Crystal; System; Method; Remark; Result
a C dangling bond (backed by three C, a C on a Si site of the top layer) near the interface of SiO2 on the polar faces of 4H-SiC (model 4); 0.9 Å into the 4H-SiC from interface 1, the Si face, (0001), of 4H-SiC against SiO2, total charge 0, reaction: C-H → bare C + H in a nearby bond; r2SCAN + harmonic transition-state theory; "one path at one site in one model; only H's modes are counted; no tunnelling; the same calculation in HSE06 missed its lab check"; "forward kinetic isotope effect, kH/kD, at 125 °C 2.6; forward kinetic isotope effect, kH/kD, at 400 °C 1.9"
(2×1)-reconstructed Si(100) carrying one H on every dimer atom and 1.7 adsorbed HCl/nm²; surface unit cell of 1.18 nm²; r2SCAN+rVV10; "a rebuilt layer, which a real surface needn't reach; from a provisional projection"; "mean ICOHP per H–Si bond, added H with 1 Si neighbours -6.02 eV; mean hydrogen–silicon bond order (ICOBI) for added hydrogen bound to 1 Si 0.94"
CH2CCH2* → CH2C* + CH2* on Cu(111); -; r2SCAN+rVV10//rev-vdW-DF2; the same calculation in rev-vdW-DF2 missed its lab check; "ETS − EIS, with the adsorbed reactant as initial state 1.24 eV; ETS relative to the gas-phase reactant 0.24 eV"
α-cristobalite SiO2(101) with 4.9 single silanols per nm²; "Ta atom (in Cl3H3HfO4Ta; bonded to 4 O, and to O of the surface) of the adsorbed product of the step Ta-O-H* + HfCl4 → Ta-O-HfCl3* + HCl (earlier: TaCl5 binds at O-H and loses Cl as HCl, then H2O replaces the grafted group's Cl with OH, releasing HCl (four times)), coverage 0.61 per nm²"; r2SCAN ΔSCF on r2SCAN+rVV10 geometries; "not checked against measurements; the product may have lower forms; less sure for a transition metal in a compound"; "Ta 4f7/2 XPS peak shift in binding energy, referenced to Ta with 5 bonded Cl neighbours in TaCl5 vapour -1.17 eV; Ta 4f7/2 binding-energy shift excluding final-state relaxation, relative to Ta coordinated to 5 Cl in gaseous TaCl5 -1.03 eV; screening term in ΔEB(Ta 4f7/2) relative to Ta bound to 5 Cl in TaCl5(g) -0.14 eV"
clean, distorted cubic TaN(100) surface; "surface Ta atom (bonded to 5 N, and to Cl of the adsorbate; 0.7 Å below the adsorbate-free surface's top heavy atom; one of 2 alike) beside intact adsorbed MoO2Cl2, at a coverage of 0.65/nm²"; RPBE ΔSCF on r2SCAN+rVV10 geometries; "its lab check passed, but had no case like this; the thin slab distorts; the surface is metastable, as it has a lower form; the slab is probably too thin, so it may be 0.4 eV off; its calibration, in a metal, may not carry over"; Ta 4f7/2 core-level binding energy relative to EF (calibrated against one experimental peak) 23.97 eV
single Pd adatom on a pseudomorphic Pd monolayer on Mo(110); -; r2SCAN+rVV10; the added element's arrangement is assumed; "distance to the closest Pd atom at the energetically most favorable site 2.59 angstrom; height above the topmost atom of the clean surface at the most stable adsorption site 1.88 angstrom; q_Bader at the most stable adsorption site -0.13 e; absolute value of the Hirshfeld-projected spin moment on the adatom, most stable site 0.00 Bohr magnetons"
bare AlN(10-10); etch step Br2(g) → Br (on 1 Al and 1 N) + Br (on 1 Al) (Br2 breaking its Br-Br bond), 0.93 nm² cell; r2SCAN+rVV10; so low a frequency is only rough; lower bound on the magnitude of the TS imaginary frequency 67 cm-1
bare TiN(100); "C atom (bonded to N and 2 C; 4.2 Å above the adsorbate-free surface's top heavy atom) of intact adsorbed benzotriazole, coverage 0.86 per nm²"; PBEsol ΔSCF on r2SCAN+rVV10 geometries; "its lab check passed, but had no case like this; the hole is probably overscreened in this small cell; a charge-transfer final state, so the main line may lie higher"; C 1s core-level binding energy relative to EF (calibrated against one experimental peak) 286.52 eV
Ag_4 cluster on hydroxylated α-Al2O3(0001) with 15.3 bridging OH groups per nm²; energetically best arrangement flat on the substrate; r2SCAN+rVV10; the flat form isn't level; "r_min(Ag-Ag) within the cluster 2.66 angstrom; nearest-neighbor distance to a surface H atom 2.35 angstrom; total Bader charge of the cluster 0.07 e; μ_spin(cluster), Hirshfeld 0.0 Bohr magnetons; E_adh (vs. isolated cluster at its as-adsorbed geometry, positive if bound) 1.76 eV"
low-density a-InGaZnO4 (ρ = 5.53 g/cm³); "O atom (bonded to 1 In and 2 Ga; 2.97 Å from the defect) at an O vacancy holding two H (charge +2; as one H on metal and a hydroxyl; the missing O was bonded to 1 In and 2 Ga; nearest metals Ga at 1.7 Å, In at 2.2 Å, Ga at 2.5 Å, Zn at 3.0 Å and Ga at 3.5 Å)"; r2SCAN meta-GGA; "not checked against measurements; a learned potential made the glass; without the cell's charged background, about 0.2 eV higher per unit of positive charge; with the core hole its sign may differ"; "initial-state O 1s core-level binding energy shift relative to the O average in the defect-free film 0.12 eV; ΔEB(O 1s, initial state) with respect to the same site in the defect-free cell 0.05 eV"
B3-type AlN with Sc at 66.7% cation-site occupancy; 0 GPa, Sc32Al16N48 quasirandom supercell, single configuration; r2SCAN meta-GGA; -; lattice parameter a 4.705 angstrom
aluminum-doped 3C-SiC (F-43m) with [Al_Si] = 7.6×10²⁰ cm⁻³ (1.56% of that sublattice); non-SOC calculation, ordered array of neutral impurities, host at its undoped r2SCAN lattice constants; HSE06 on r2SCAN geometries; not checked against measurements; "number of valence-band holes per acceptor 1; computed host bandgap before doping 2.223 eV"